[r2SCAN ΔSCF on r2SCAN+rVV10 geometries] OH-terminated α-cristobalite SiO2(101) bearing 4.9 single Si–OH groups per square nanometer, O atom (in GeH3O3; bonded to 2 O) of the adsorbed product of the step O-GeH3* + O3 → O-GeH2(OOOH)* (earlier: Ge2H6 binds at O-H and loses GeH3 as GeH4; GeH3 = germyl), adsorption density 0.61 nm⁻² (remark: its lab check passed, but had no case like this; the product may have lower forms): O 1s BE shift from the substrate line (initial-state part only) = 3.09 eV
[r2SCAN ΔSCF on r2SCAN+rVV10 geometries] hydroxylated α-Al2O3(0001) (15.3 bridging OH/nm²), O atom (in a molecule with no bond to the surface; bonded to H and O; accepting an H bond from O) of intact adsorbed H2O2, adsorption density 0.73 nm⁻²: O 1s BE shift from the substrate line (initial-state part only) = 3.65 eV